DFT results

SnTiCa₂O₆ [P4/mmm] / DFT-PBE (remark: doubtful) / electron effective mass: 0.67 mₑ
MoWTe₄ [P6̄m2] / rev-vdW-DF2 / electron effective mass: 0.46 mₑ
MgGeNAs [P3m1] / DFT-PBEsol / electron effective mass: 0.28 mₑ
Sb₂SeTe₂, isolated sheet, +4.8% in-plane biaxial strain / WC (remark: doubtful: the gap is so narrow that the bands may be inverted) / electron effective mass: 0.09 mₑ
CdSSe₄ [Pmn2₁] / DFT (LDA) / electron effective mass: 0.29 mₑ
MoWSe₂Te₂ [P6̄m2] / DFT (r2SCAN) / electron effective mass: 0.47 mₑ
WMo₃Te₈ [Imm2], +1% (010) biaxial strain / r2SCAN+rVV10 (remark: doubtful) / electron effective mass: 0.76 mₑ
TiZrO4 [R-3m] / DFT-PBEsol / electron effective mass: 0.92 mₑ
Zn₃CdS₃Se [R3m] / DFT-PBEsol / electron effective mass: 0.14 mₑ
SnSi₂O₆ [C2] / r2SCAN+rVV10 / electron effective mass: 0.55 mₑ
Ga₂InAlS₆ [R3], uniaxial strain ∥ [112̄0]: +3% / PBE+D3 / electron effective mass: 0.10 mₑ
Sn₃TiMg₂O₁₀ [Cm], +2.25% (001) biaxial strain / DFT-PBE / electron effective mass: 0.43 mₑ